At the level of a collision-limit estimate on CCSD(T)//PBE0-D3(BJ), the gas-phase reaction HfF(OMe)3 → HfF(OMe)2 + OMe (remark: not checked against measurements) shows a log10 of an upper bound on the high-pressure rate constant in s⁻¹ (200 °C) of -36.0, a log10 of an upper bound on the high-pressure rate constant in s⁻¹ (300 °C) of -26.3 and a log10 of an upper bound on the high-pressure rate constant in s⁻¹ (400 °C) of -19.4. At the level of a collision-limit estimate on PBE0-D3(BJ), the gas-phase reaction Mo(CO)5(CNMe) → Mo(CO)4(CNMe) + CO (CNMe: methyl isocyanide) (remark: not checked against measurements) shows a log10 of an upper bound on the high-pressure rate constant in s⁻¹ (200 °C) of -0.3, a log10 of an upper bound on the high-pressure rate constant in s⁻¹ (300 °C) of 3.0 and a log10 of an upper bound on the high-pressure rate constant in s⁻¹ (400 °C) of 5.3. At the level of a collision-limit estimate on CCSD(T)//PBE0-D3(BJ), the gas-phase reaction [GaH2Me]2 → 2 GaH2Me (remark: not checked against measurements) shows a log10 of an upper bound on the high-pressure rate constant in s⁻¹ (200 °C) of 7.0, a log10 of an upper bound on the high-pressure rate constant in s⁻¹ (300 °C) of 9.0 and a log10 of an upper bound on the high-pressure rate constant in s⁻¹ (400 °C) of 10.4. According to a collision-limit estimate on ωB97M(2)//PBE0-D3(BJ), the gas-phase reaction Fe(CO)4(thf) → Fe(CO)3(thf) + CO (thf: tetrahydrofuran) (remark: not checked against measurements; far from the other functionals; a ground state's spin is unsure) has a log10 of an upper bound on the high-pressure rate constant in s⁻¹ (200 °C) of -1.8, a log10 of an upper bound on the high-pressure rate constant in s⁻¹ (300 °C) of 1.9 and a log10 of an upper bound on the high-pressure rate constant in s⁻¹ (400 °C) of 4.6.